Computed values

Crystal & Case & Theory & Remark & Core-level C 1s binding-energy shift (relative to C bonded to 3 H and C in gaseous ZnEt2) [eV] & Initial-state part of the C 1s shift (relative to C bonded to 3 H and C in gaseous ZnEt2) [eV] & Final-state (screening) part of the C 1s shift (relative to C bonded to 3 H and C in gaseous ZnEt2) [eV] \\
\hline
α-cristobalite SiO$_2$(101) surface with 4.9 single silanol groups per nm² & C atom (in C2H5Zn; bonded to 3 H and C) of the adsorbed product of the step O-SiMe3* + ZnEt2 → O-ZnEt* + SiMe3Et (earlier: SiMe3(NMe2) binds at O-H and loses NMe2 as HNMe2), surface coverage 0.61 nm⁻² & r2SCAN ΔSCF on r2SCAN+rVV10 geometries & not checked against measurements; the product may have lower forms & -0.23 & 0.48 & -0.71 \\